Simulation summary

Q: What does vdW-DF-cx give for a (001)-oriented NiCu surface (C2/m, no. 12) (4.2 Å thick)?
A: The magnetization M is 0.19 μ_B/atom.

Task: estimate the hybrid DFT (HSE06) result for Pu4BiSb3 (Pm-3m, no. 221).
Answer: magnetization M 2.51 μ_B/atom

Task: estimate the hybrid DFT (HSE06) result for the (100) surface of Co3Pt (I4/mmm) (7.2 Å film) (remark: doubtful: the cells may be in different spin or electronic states, so their differences needn't come from the stated change).
Answer: magnetization M 1.62 μ_B/atom

Q: What does DFT (r2SCAN) give for a (11-20)-oriented PtFeO2 surface (R-3m, no. 166) (6.9 Å thick)?
A: The magnetization M is 1.19 μ_B/atom.

Q: What does DFT (r2SCAN) give for a (11-20)-oriented RuNi2Cu2 surface (R-3m, no. 166) (6.4 Å thick)?
A: The magnetization M is 0.31 μ_B/atom.

Q: What does HISS give for a (100) film of PtZn3 (about 8 Å thick, with Co for the outermost Pt) (remark: doubtful)?
A: The magnetization M is 0.27 μ_B/atom.

Task: estimate the DFT (PBEsol) result for a (110)-oriented CoPt2 surface (I41/amd, no. 141) (4.0 Å thick).
Answer: magnetization M 0.99 μ_B/atom

Task: estimate the rev-vdW-DF2 result for MnPtSeS3 (Pm) (remark: not the ground state; doubtful: it relaxed to a cell whose proportions differ from the given one's by over 8%).
Answer: magnetization M 0.46 μ_B/atom